[r2SCAN+rVV10] low-cristobalite SiO2(101) carrying 4.9 single (Q³) SiOH groups per 100 Å², reaction O-InMe2* + N2O → O-InMe(OMe)* + N2 (oxidant's insertion; following O-H* + InMe3 → O-InMe2* + CH4; the grafted In is bonded to one O and one OH of the surface), 1.63 nm² supercell: change in zero-point energy from the adsorbed initial state to the transition state = -0.08 eV, zero-point correction to E_TS − E(separated reactants) = -0.07 eV, zero-point energy correction to the adsorption energy before reaction = 0.00 eV, zero-point contribution to the reaction energy, with reactants and products each at infinite separation = -0.01 eV
[r2SCAN+rVV10] hydroxylated monoclinic HfO2(001), with 7.6 bridging OH per nm², reaction O-H* + O-AlMe(OiPr)* → (O)2Al(OiPr)* + CH4 (later ligand exchange; following O-H* + AlMe2(OiPr) → O-AlMe(OiPr)* + CH4; the grafted Al is bonded to two O and one OH of the surface), 1.06 nm² cell (remark: not checked against measurements): ΔE_rxn (to separated products) = 0.12 eV, reaction energy with the products still adsorbed = -0.16 eV, energy required to desorb the gaseous product = 0.28 eV